First-principles data

elemental silicon (Si), Se_Si-B_Si associate, charge 0, spin 1/2, about Cs symmetry, nucleus: Se with 1 B at 2.38 Å and 3 Si at 2.51 to 2.54 Å, part of the defect, 2.53 Å from the atom with the most spin
functional: PBEsol on HSE06 geometries
remark: probably depends on the cell's size; the isotropic part lacks core polarization; in a test radical the isotropic part was over 25% off the all-electron value
selenium-77 isotropic hfcc: 1247 MHz
⁷⁷Se anisotropic HFCC A_dip (A∥ = A_iso + 2A_dip): 1.85 MHz